DFT results

[r2SCAN ΔSCF on r2SCAN+rVV10 geometries] non-crystalline SiO2 carrying 4.1 OH per nm² of surface, Cl atom (bonded to Ta; Cl-Ta 2.33 Å; one of 4 alike) of intact adsorbed TaCl5, coverage 0.69 per nm² (remark: not checked against measurements; one small patch, and a learned potential made the glass; the surface is metastable, as it has a lower form): shift in chlorine 2p3/2 binding energy from that of chlorine bonded to tantalum at a distance of 2.27 Å in TaCl5 vapour = -1.73 eV, initial-state part of the Cl 2p3/2 shift (relative to Cl bonded to Ta in gaseous TaCl5, 2.27 Å from its heavy neighbour) = -1.04 eV, final-state (screening) part of the Cl 2p3/2 shift (relative to Cl bonded to Ta in gaseous TaCl5, 2.27 Å from its heavy neighbour) = -0.69 eV